First-principles data

Calculations on the (120) surface of HgCd4Te5 [I-4] with r2SCAN+rVV10 yield an ionisation energy of 5.41 eV.

With r2SCAN, we obtain for La3LuSe6(010) surface [Pnnm, No. 58] an ionisation energy of 4.22 eV.

With r2SCAN, we obtain for Ca2Hf7O16(11-23) surface [R-3, No. 148] an ionisation energy of 6.71 eV.

With r2SCAN, we obtain for Ba2(CN2)F2(01-11) surface [P-3m1, No. 164] an ionisation energy of 4.39 eV.

With r2SCAN+rVV10, we obtain for AgScSe2(10-12) surface [P-3m1, No. 164] an ionisation energy of 5.71 eV.

Calculations on La3GaSe6(110) surface [Cmc2_1, No. 36] with r2SCAN yield an ionisation energy of 4.95 eV.

Calculations on zinc orthotitanate(110) surface [Imma, No. 74] with r2SCAN yield an ionisation energy of 6.21 eV.

With r2SCAN, we obtain for wurtzite-stannite copper zinc germanium sulfide(010) surface [Pmn2_1, No. 31] an ionisation energy of 5.06 eV.

Calculations on La2HfO5(210) surface [Pnma, No. 62] with r2SCAN yield an ionisation energy of 5.97 eV.

Calculations on double perovskite Ba2MgUO6(110) surface with r2SCAN yield an ionisation energy of 5.45 eV.

Calculations on double perovskite Ba2CoMoO6(110) surface with r2SCAN yield an ionisation energy of 4.64 eV.

Calculations on Ba2NbN3(010) surface [C2/c, No. 15] with r2SCAN yield an ionisation energy of 2.23 eV.